DFT results

According to r2SCAN+rVV10, a Mo dopant on a vanadium site (Mo_V) in rutile VO2 (1/8 substitution) has a density of states within about 0.4 eV of the Fermi level of 0.377 states/eV per atom, a spin polarisation near the Fermi level of 96.98 %, a net spin moment of the cell of 9 μB and a largest spin moment on one atom of 1.201 μB.

According to MS-B86bl, As substituting for Pt in A15 Mo3Pt in Pm-3n (6.25% As) has a density of states within about 0.4 eV of the Fermi level of 0.961 states/eV per atom.